Simulation summary

We ran DFT (PBEsol) on a neutral vacant tin site (VSn) (site 1 of 2) in orthorhombic HfSn<sub>3</sub>O<sub>8</sub> (hafnium tin oxide) in Immm (24 atoms/cell) and found that its max. atomic spin moment m<sub>s</sub> is 0.603 μB.
When the (11-20) facet of hexagonal PbS (lead sulfide) in P6<sub>3</sub>/mmc (8.1 Å thick film) is calculated with vdW-DF-cx, the ionization potential (IP) is 4.60 eV. As measured, PbS (Fm-3m) has an ionisation energy of 5 eV (photoemission threshold).
We ran HSE06+D3(BJ) on a sheet of In3Se4 in R-3m (1 layer) and found that its near-Fermi-level density of states (DOS, window half-width ≈ 0.2 eV) is 0.143 states/eV per atom.
We ran LAK on orthorhombic ordered In<sub>0.25</sub>Ga<sub>0.75</sub>As<sub>0.25</sub>P<sub>0.25</sub>Sb<sub>0.5</sub> in I2<sub>1</sub>2<sub>1</sub>2<sub>1</sub> (remark: doubtful: it includes the strain energy of another functional's geometry) and found that its formation energy is -0.34 eV atom⁻¹.
When the (100) facet of tetragonal Ti-Ir-Ga compound TiIr<sub>2</sub>Ga in I4/mmm (6.1 Å thick film) is calculated with r2SCAN+SOC, the WF is 4.56 eV.
We ran rVV10 on a sheet of CuSO4 in P21/m (1 layer) (remark: not the ground state) and found that its magnetization M is 0.17 μB/atom.
We ran WC on the (100) facet of monoclinic Mg-In-Ga compound Mg<sub>7</sub>In<sub>2</sub>Ga<sub>2</sub> in C2/m (3.4 Å thick film) and found that its WF is 3.14 eV.
We ran HSE12 on tetragonal Pb<sub>2</sub>TiNbO<sub>6</sub> (lead titanium niobium oxide) in P4/mmm and found that its near-Fermi-level density of states (DOS, window half-width ≈ 0.4 eV) is 0.213 states/eV per atom.
We ran DFT-LDA on selenium-site bromine (BrSe) (site 1 of 4) in trigonal HfSeTe in P3m1 (1/16 substitution) and found that its near-Fermi-level density of states (DOS, window half-width ≈ 0.4 eV) is 0.295 states/eV per atom.
When C substituting for O (site 1 of 3) in B-V2O5 in C2/c (5% C) is calculated with DFT (PBEsol), the net spin magnetic moment per cell is 1.999 μB and the max. atomic spin moment m<sub>s</sub> is 0.731 μB.
We ran HSE06 hybrid DFT on the (11-20) facet of trigonal Cu<sub>2</sub>SnP<sub>2</sub> (copper tin phosphide) in P-3m1 (5.7 Å thick film) and found that its WF is 4.62 eV.
We ran r2SCAN meta-GGA on neutral germanium on the silicon site (GeSi) in tetragonal ordered ZrCuGe<sub>0.5</sub>Si<sub>0.5</sub>P in P-4m2 (32 atoms/cell) and found that its mean radial shift ⟨Δr⟩ of the defect's first neighbours (negative if inward) is 0.022 Å and its maximum host-atom displacement is 0.031 Å.